| Formula | Symmetry | System | Theory | Remark | Isotropic ²⁹Si hyperfine parameter A_iso [MHz] | ²⁹Si dipolar hyperfine coupling T (A∥ = a_iso + 2T) [MHz] |
|---|---|---|---|---|---|---|
| 4H-SiC | P63mc | Mg on Si's site next to Sc on Si's site, 4H polytype, charge 0, spin 3/2, on the hexagonal site of Si and the quasi-cubic site of Si, about Cs symmetry, nucleus: Si with 4 C at 1.85 to 1.89 Å, 3.49 Å from the atom with the most spin, mean of 2 alike | HSE | the ground state is unsure; the isotropic part lacks core polarization | 8.66 | -0.46 |
| beta-Si3N4 | - | substitutional Pd on the Si site, charge -1, spin 3/2, about Cs symmetry, nucleus: Si with 4 N at 1.68 to 1.74 Å, 3.09 Å from the atom with the most spin | r2SCAN on HSE06 geometries | the ground state is unsure; the isotropic part lacks core polarization | 2.36 | -0.41 |
| hafnon (HfSiO4) | - | substitutional Co on the Hf site, charge 0, spin 5/2, about Cs symmetry, nucleus: Si with 4 O at 1.58 to 1.66 Å, 3.3 Å from the atom with the most spin | HSE | the isotropic part lacks core polarization | 5.92 | -0.27 |
| diamond cubic Si | Fd-3m | Ti interstitial, charge 0, spin 1, about C3v symmetry, nucleus: Si with 4 Si at 2.33 to 2.36 Å, 4.8 Å from the atom with the most spin, mean of 3 alike | r2SCAN on HSE06 geometries | the ground state is unsure; the isotropic part lacks core polarization | -15.1 | -0.47 |
| zinc-blende SiGe | F-43m | interstitial vanadium (V, which isn't a vacancy), an ordered alloy, charge 0, spin 1/2, about C3v symmetry, nucleus: Si with 4 Ge at 2.40 Å, 8.21 Å from the atom with the most spin, mean of 6 alike | r2SCAN on HSE06 geometries | the ground state is unsure; the isotropic part lacks core polarization | 5.05 | 0.14 |
| sinoite (Si2N2O) | - | substitutional Cr on the Si site, charge +1, spin 1/2, about C1 symmetry, nucleus: Si with 1 O at 1.61 Å and 3 N at 1.71 to 1.75 Å, 3.12 Å from the atom with the most spin | DD-PBE0 on HSE06 geometries | the isotropic part lacks core polarization | -21.3 | -1.69 |
| low quartz (SiO2) | - | substitutional S on the O site next to an O vacancy, charge -1, spin 1/2, about C1 symmetry, nucleus: Si with 3 O at 1.66 to 1.68 Å and 1 Si at 2.37 Å, 2.37 Å from the atom with the most spin | r2SCAN on HSE06 geometries | a lower, rearranged state exists; the isotropic part lacks core polarization | -490 | -26.8 |